DFT results

When the Ir_Si defect in 4H-SiC (at the h site of the Si sublattice in 4H, -1 charge state, total spin 1, near-Cs symmetry) is calculated with DD-PBE0 on HSE06 geometries (remark: the ground state is unsure), the total spin population on the C atoms is 0.78 electrons, the total spin population on the Ir atoms is 0.78 electrons and the total spin population on the Si atoms is 0.44 electrons.